Simulation summary

The barium-barium pair (Ba_Hf–Ba_Hf) in m-HfO2 (charge -1, spin 1/2, about C1 symmetry, nucleus: O with 1 O at 2.01 Å and 3 Hf at 2.07 to 2.28 Å, 2.01 Å from the atom with the most spin) was studied in r2SCAN on HSE06 geometries (remark: this charge is never the stable one; in a test radical the isotropic part was over 25% off the all-electron value), where its isotropic hyperfine interaction with the oxygen-17 nucleus equals -112 MHz and its anisotropic part b of the ¹⁷O hyperfine interaction (A∥ = a_iso + 2b) equals -69.2 MHz. a single Sc_Si defect 2.5 Å beneath the Si-terminated t-MoSi2(112) surface was studied in rev-vdW-DF2, where its height h of Sc above the top atoms of the bare surface equals -2.42 Å, its off-centre displacement of the scandium atom equals 0.14 Å, its r(Sc–nearest Si) equals 2.61 Å, its r(Sc–nearest Mo) equals 2.70 Å, its q_Bader(Sc) equals 1.26 e and its maximal displacement magnitude among host atoms equals 0.35 Å. Within r2SCAN+rVV10, a surface Pt atom (bonded to 9 Pt, and to Si of the adsorbate; 0.1 Å above the adsorbate-free surface's top heavy atom; one of 2 alike) beside reacted SiH3(NiPr2) (split into C6H14NSi (on Pt) and 3 × H (on Pt)) on bare Pt(111) (coverage 0.94 per nm²) (remark: other products may be lower) is found to have a shortest Pt-Pt bond distance of 2.72 Å, a length of the longest platinum–platinum bond of 2.96 Å and a distance from surface Pt to the bonded Si atom of the adsorbate of 2.28 Å. Within r2SCAN, tungsten substituting for carbon in Si2CN4 in Aea2, orthorhombic (remark: the spin is unsure) is found to have a number of unpaired electrons (q = +2) of 0.0, a number of unpaired electrons (q = +1) of 1, a number of unpaired electrons (q = 0) of 0.0, a number of unpaired electrons (q = -1) of 1, a number of unpaired electrons (q = -2) of 0.0 and a number of unpaired electrons (q = -3) of 1. Within r2SCAN, an In atom (bonded to 5 O; 2.44 Å from the defect) at an O vacancy (charge +2; the missing O was bonded to 2 In and 2 Zn; nearest metals Zn at 2.0 Å, In at 2.4 Å, Zn at 2.6 Å, In at 2.9 Å and Zn at 3.3 Å) in amorphous In-Zn oxide (In:Zn = 1:5) (remark: such values missed their lab check, which had only other elements; a learned potential made the glass; the sign means little, as η is near 1) is found to have a ¹¹⁵In quadrupolar coupling constant C_Q of -277 MHz and a η (EFG) of 0.91. RuCp2 adsorbed on fluorinated wurtzite ZnO(0001), with 5.6 bridging F per nm² (molecularly adsorbed at 0.92 per nm²) was studied in r2SCAN+rVV10 (remark: the slab has an unscreened polarization field; a bond of the surface opens), where its shortest C-Zn bond length between adsorbate and surface equals 2.56 Å and its largest C-C bond length change, adsorbed minus free molecule equals 0.013 Å. An oxygen-site vacancy in zircon-type ZrSiO4 (charge +1, spin 1/2, about Cs symmetry, nucleus: O with 1 Si at 1.66 Å and 2 Zr at 2.16 to 2.27 Å, 3.92 Å from the atom with the most spin) was studied in HSE06 (remark: this charge is never the stable one; the sign means little, as η is near 1), where its C_Q(¹⁷O) equals 3.59 MHz and its quadrupole asymmetry parameter equals 0.91. The bismuth–vacancy pair (E center) (V_Si–Bi_Si) in Si (charge +1, spin 1, about Cs symmetry, nucleus: Si with 4 Si at 2.36 to 2.37 Å, 3.83 Å from the atom with the most spin, mean of 2 alike) was studied in PBEsol on HSE06 geometries (remark: the ground state is unsure; not a gapped ground state in this method), where its Voronoi spin population of the atom equals 0.027 electrons. Within r2SCAN+rVV10, an O atom (bonded to 3 Si of the surface) of adsorbed atomic O on clean 4H-SiC(11-20) surface (adsorbate coverage of 0.93 per nm²) (remark: a bond of the surface opens) is found to have a shortest O–Si_surf bond distance of 1.74 Å, a largest O(adsorbate)–Si(surface) bond distance of 1.83 Å and a Δz above the uppermost heavy atom of the adsorbate-free surface of -0.3 Å. the reaction Co(acac)2(g) + 2 SiH2Cl2(g) → CoSi2(s) + 2 CH3CCH(g) + 2 HCHO(g) + 2 CO(g) + H2(g) + 4 HCl(g) (acac: acetylacetonate) was studied in RPBE//rev-vdW-DF2 (remark: this method missed its lab check, putting depositions too far uphill), where its ΔE_elec of reaction equals 8.65 eV, its reaction free energy at 200 °C with each gas at 1 bar equals 2.16 eV, its reaction free energy at 300 °C with each gas at 1 bar equals 0.98 eV and its reaction free energy at 400 °C with each gas at 1 bar equals -0.21 eV. An O atom (neighbours In at 2.04 Å (which has 4 O), In at 2.05 Å (6 O), In at 2.10 Å (5 O)) in amorphous In-Ga-Zn oxide (In:Ga:Zn = 3:1:1) (defect-free, quenched sample 6, 1 eV broadening, energy scale calibrated to ZnO's measured peak) was studied in r2SCAN with half a core hole (remark: such values missed their lab check; a learned potential made the glass), where its O K-edge onset energy (σ = 0.25 Mb) equals 531.68 eV, its O K-edge absorption centroid position in the 528–548 eV window equals 538.46 eV, its energy of the 1st of 3 peaks in the oxygen K-edge X-ray absorption spectrum equals 533.8 eV, its O K-edge absorption peak energy (2nd of 3 peaks) equals 538.3 eV and its photon energy at the 3rd of 3 O K-edge absorption maxima equals 546.8 eV. F2 adsorbed on α-cristobalite SiO2(101) with 4.9 F per nm² (coverage 0.61 per nm², intact) was studied in rev-vdW-DF2//r2SCAN+rVV10 (remark: not checked against measurements), where its adsorption energy (negative if bound) equals -0.12 eV. Within HSE06, bismuth substituting for cadmium in CdTe is found to have a nearest-neighbor Bi-Te distance (charge state +1) of 2.94 Å, a distance of the Bi atom from the lattice site, charge +1 of 0.13 Å, a nearest-neighbor Bi-Te distance (charge state 0) of 2.95 Å and a distance of the Bi atom from the lattice site, charge 0 of 1.00 Å. Within rev-vdW-DF2//r2SCAN+rVV10, the reaction ZrI4* → Zr vacancy + ZrI4(g) at a top Zr atom (originally bonded to 6 F) on ZrF4 in the amorphous phase (surface unit cell of 1.39 nm²) (remark: not checked against measurements; one site of one small amorphous model) is found to have a desorption energy of the etching product of 1.07 eV. Within r2SCAN+rVV10 on r2SCAN geometries, the recoil ejection of MoBr from the surface of Br-modified Mo(110) (7.2 Br nm⁻² added to the bare surface) (MoBr incl. shared ligands, outward surface-normal kick, 10 Mo-Mo, 1 Mo-Br, 2 Br-Mo surface bonds, Mo 2.07 Å below the top atom, 0.84 nm² cell, 0 K) (remark: the same calculation in r2SCAN missed its lab check on differences between elements' cohesive energies) is found to have an energy to remove a neutral MoBr fragment to infinity without any relaxation of 8.76 eV. the aqueous cleavage of the Zr-O bond of ZrF3-OZr(OH)3 (a cluster model of ZrO2) by OH⁻ (3 further explicit waters, etchant at 1 mol/L, hydrolysis) was studied in ωB97M-V/C-PCM//B3LYP-D4 (remark: this method missed its lab check; the change with temperature is unreliable; the metal has fewer neighbors than in many solids, so may react far more easily than its film; the metal may hold too few waters; ωB97M-V's barriers on metals are below measured ones; forms with a further bridge, which can be much lower, were left out), where its log10 of the pseudo-first-order Eyring rate constant per bond in s⁻¹ at 80 °C and 1 mol/L etchant equals 1.1.